Ru3RhAl4 (#65)
functional: r²SCAN
ρ: 8.060 g cm⁻³
average distance from each atom to its closest neighbor: 2.577 Å
lattice constant a: 5.968 Å
lattice constant b: 11.93 Å
c: 2.975 Å
Rh-site bond length averaged over the 8 nearest neighbours: 2.598 Å

Mo3Ga2 (P4/mbm), on the lattice of Mo3Al2
functional: GGA-PBEsol
reflectivity R(λ = 589 nm): 49.11 %
n(589 nm): 3.993
extinction coefficient k at 589 nm: 2.541
n(193 nm): 1.531
extinction coefficient k at 193 nm: 1.669

Y3Tl (#221)
functional: r²SCAN
atomic volume: 29 Å^3/atom

BeCd3Te3S (#160)
functional: GGA-PBEsol
remark: without LO-TO splitting
highest phonon wavenumber at q = 0 (without LO–TO splitting): 468 cm⁻¹

CoCu4Al7 (#35), 4 GPa
functional: r²SCAN
longest center-to-vertex distance in the Cu coordination polyhedron: 2.585 Å
change in cell volume: -2.988 %

Cd4HfSiO8 (#10)
functional: GGA-PBEsol
effective mass of electrons: 0.21 m_e

Mo7Ni (#229)
functional: PET-OMat-S (machine-learned potential)
atomic volume: 15 Å^3/atom

TiVB2 (Amm2)
functional: PET-OMat-S (machine-learned potential)
heat of formation: -0.8 eV/atom

kesterite Cu2ZnGeS4
functional: GGA-PBEsol
effective mass of electrons: 0.12 m_e

SrPdAs2O6 (#160)
functional: MACE-MPA-0 (machine-learned potential)
K0: 55 GPa

Pb2Zn2SeTe3 (#115)
functional: PBEsol+D3(BJ)
atomic volume: 32 Å^3/atom

HSbTe2 (#12)
functional: SCAN
photon energy at which the absorption coefficient reaches 10 μm⁻¹: 1.519 eV
reflectivity R(λ = 589 nm): 48.37 %
n(589 nm): 4.688
extinction coefficient k at 589 nm: 1.992
n(193 nm): 1.192
extinction coefficient k at 193 nm: 1.314